HgZnTe2 (space group P-4m2) was studied in r2SCAN+rVV10, where its Te 5p orbital occupancy per atom equals 4.9 and its occupied Te 5p band center relative to the valence band maximum equals -2.56 eV.
perovskite potassium zinc fluoride was studied in r²SCAN, where its DOS effective mass m_d* of the conduction band equals 0.46 m0, its effective density of states at the conduction band edge at 300 K equals 7.9e+18 per cm³, its CB1–CB2 separation equals 4.64 eV, its hole effective mass m_p* equals 1.3 m0, its m_dh* equals 8.2 m0 and its VB effective density of states at 300 K equals 5.9e+20 per cm³.
Within r²SCAN, Mg₃Pt₂Au (space group P4/mmm) is found to have an elastic tensor component C11 of 179 GPa, an elastic tensor component C12 of 80.6 GPa, an elastic tensor component C13 of 103 GPa, an elastic tensor component C33 of 139 GPa, an elastic tensor component C44 of 74.3 GPa and an elastic tensor component C66 of 59.2 GPa.
Within r²SCAN, Sc4Co2NiGa (space group R-3m) is found to have a reflectance (λ = 450 nm) of 42 %, a reflectance (λ = 550 nm) of 46 %, a reflectance (λ = 633 nm) of 45 % and a reflectance (λ = 650 nm) of 44 %.